Computed values

| Crystal | Space group | Case | Theory | Remark | Result | experiment |
|---|---|---|---|---|---|---|
| BGa3Al3Sb7 | R3m | - | PET-OMat-S+D3(BJ) (machine-learned potential) | - | frequency of the lowest Γ-point optical mode (negative values denote imaginary frequencies) 26.69 cm⁻¹ | - |
| indium gallium aluminum antimonide InGaAlSb₃ | No. 8 | under uniaxial strain of +3% in the [001] direction | SevenNet-0 (machine-learned potential) | - | frequency of the lowest Γ-point optical mode (negative values denote imaginary frequencies) 48.29 cm⁻¹ | - |
| intermetallic CrMnRh₄Al₂ | No. 123 | - | r2SCAN | - | frequency of the lowest Γ-point optical mode (negative values denote imaginary frequencies) 137.2 cm⁻¹ | - |
| barium manganese silicide BaMn₂Si₂ | No. 139 | - | PBEsol | - | frequency of the lowest Γ-point optical mode (negative values denote imaginary frequencies) 121.4 cm⁻¹ | - |
| orthorhombic KCNS | - | uniaxial [100] strain of +3%, laterally clamped | PBEsol | - | frequency of the lowest Γ-point optical mode (negative values denote imaginary frequencies) 57.86 cm⁻¹; mean electronic dielectric constant ε∞ 2.895; long-wavelength refractive index n∞ averaged over polarisation directions 1.701 | unstrained KCNS (Pbcm): refractive index 1.66 (at 589 nm) |
| Pb₂CdS₂Se | No. 44 | - | MACE-MPA-0 (machine-learned potential) | - | frequency of the lowest Γ-point optical mode (negative values denote imaginary frequencies) -65.04 cm⁻¹ | - |
| lead germanide PbGe₄ | No. 166 | - | PET-OMAD-S (machine-learned potential) | - | frequency of the lowest Γ-point optical mode (negative values denote imaginary frequencies) 12.43 cm⁻¹ | - |
| intermetallic LaLiIn₅ | No. 123 | - | PBEsol | - | frequency of the lowest Γ-point optical mode (negative values denote imaginary frequencies) 57.32 cm⁻¹ | - |
| zirconium vanadium copper germanide ZrVCu₂Ge₄ | No. 99 | - | PET-OMat-S (machine-learned potential) | - | frequency of the lowest Γ-point optical mode (negative values denote imaginary frequencies) 91.86 cm⁻¹ | - |
| rubidium thallium phosphide RbTlP | No. 12 | - | PET-MAD-S 1.6 (machine-learned potential) | - | frequency of the lowest Γ-point optical mode (negative values denote imaginary frequencies) 50.99 cm⁻¹ | - |
| potassium magnesium cobalt hydride K₂MgCoH₆ | No. 164 | - | HSE06 | - | frequency of the lowest Γ-point optical mode (negative values denote imaginary frequencies) 93.61 cm⁻¹ | - |
| magnesium cadmium zinc sulfide Mg₄CdZnS₆ | No. 10 | - | PBEsol | - | frequency of the lowest Γ-point optical mode (negative values denote imaginary frequencies) 69.07 cm⁻¹; mean electronic dielectric constant ε∞ 6.607; long-wavelength refractive index n∞ averaged over polarisation directions 2.571 | - |
| potassium silver mercury sulfide KAgHgS₂ | No. 12 | - | SevenNet-l3i5 (machine-learned potential) | - | frequency of the lowest Γ-point optical mode (negative values denote imaginary frequencies) 18.75 cm⁻¹ | - |
| ordered HfBr₂.₅Cl₀.₅ | No. 38 | - | rVV10 | - | frequency of the lowest Γ-point optical mode (negative values denote imaginary frequencies) 53.13 cm⁻¹ | - |
| intermetallic MnRh₂Ni₆ | No. 12 | - | SevenNet-0 (machine-learned potential) | - | frequency of the lowest Γ-point optical mode (negative values denote imaginary frequencies) 116.2 cm⁻¹ | - |
| ordered Cd₀.₆Mg₀.₄S₀.₆Te₀.₄ | No. 119 | - | r2SCAN | - | frequency of the lowest Γ-point optical mode (negative values denote imaginary frequencies) 35.73 cm⁻¹ | - |
| C₆H₁₂N₂Te₄ | No. 2 | - | rVV10 | - | frequency of the lowest Γ-point optical mode (negative values denote imaginary frequencies) 44.02 cm⁻¹; absorption edge at α = 10 μm⁻¹ 1.366 eV; spectral reflectance at 589 nm 31.08 %; refractive index at a wavelength of 589 nm 2.680; 589 nm extinction coefficient 1.419; refractive index at a wavelength of 193 nm 1.529 | - |
| intermetallic LaCuAuSn₂ | No. 119 | - | PBEsol | - | frequency of the lowest Γ-point optical mode (negative values denote imaginary frequencies) -45.50 cm⁻¹ | - |
| ordered Hg₀.₈Cd₀.₂Se₀.₄Te₀.₆ | No. 160 | - | MACE-MPA-0 (machine-learned potential) | - | frequency of the lowest Γ-point optical mode (negative values denote imaginary frequencies) 18.25 cm⁻¹ | - |
| Ta4Mn | I4/m | - | MACE-MPA-0 (machine-learned potential) | - | frequency of the lowest Γ-point optical mode (negative values denote imaginary frequencies) 102.1 cm⁻¹ | - |
| gallium aluminum indium nitride Ga₄AlInN₆ | No. 65 | under uniaxial strain of +1.6% in the [001] direction | HSE06 | - | frequency of the lowest Γ-point optical mode (negative values denote imaginary frequencies) -98.00 cm⁻¹ | - |
| Fe2Co2Pd5Au3 | Cm | - | PET-OMat-S (machine-learned potential) | - | frequency of the lowest Γ-point optical mode (negative values denote imaginary frequencies) 30.06 cm⁻¹ | - |
| Mo₄CuGeC₂ | No. 187 | - | MACE-MPA-0 (machine-learned potential) | - | frequency of the lowest Γ-point optical mode (negative values denote imaginary frequencies) 58.07 cm⁻¹ | - |
| magnesium lanthanum oxide MgLa₃O | No. 221 | - | MACE-MPA-0 (machine-learned potential) | - | frequency of the lowest Γ-point optical mode (negative values denote imaginary frequencies) 47.58 cm⁻¹ | - |
| silicon | No. 12 | (010) plane strained biaxially by +1.2% | LDA | - | frequency of the lowest Γ-point optical mode (negative values denote imaginary frequencies) 83.92 cm⁻¹ | - |
| Ag₂SiSe₂S | No. 36 | - | MACE-MPA-0 (machine-learned potential) | - | frequency of the lowest Γ-point optical mode (negative values denote imaginary frequencies) 21.83 cm⁻¹ | - |
| Sc₂RuRhCo₄C₂ | No. 139 | - | PET-OMat-S (machine-learned potential) | - | frequency of the lowest Γ-point optical mode (negative values denote imaginary frequencies) 109.1 cm⁻¹ | - |
| Li2PbCrO4 | I-42m | - | SevenNet-l3i5 (machine-learned potential) | - | frequency of the lowest Γ-point optical mode (negative values denote imaginary frequencies) 72.62 cm⁻¹ | - |
| strontium uranium lead oxide Sr₂UPbO₆ | No. 225 | - | SevenNet-l3i5 (machine-learned potential) | - | frequency of the lowest Γ-point optical mode (negative values denote imaginary frequencies) -209.1 cm⁻¹ | - |
| indium aluminum arsenide In₂AlAs₃ | No. 44 | - | AM05 | - | frequency of the lowest Γ-point optical mode (negative values denote imaginary frequencies) 55.56 cm⁻¹ | - |
| intermetallic ZnGa₅ | No. 65 | - | SevenNet-0 (machine-learned potential) | doubtful: it relaxed to a cell whose proportions differ from the given one's by over 8% | frequency of the lowest Γ-point optical mode (negative values denote imaginary frequencies) 29.31 cm⁻¹ | - |
| aluminum tin oxide AlSnO₃ | No. 162 | - | SevenNet-0 (machine-learned potential) | - | frequency of the lowest Γ-point optical mode (negative values denote imaginary frequencies) 124.7 cm⁻¹ | - |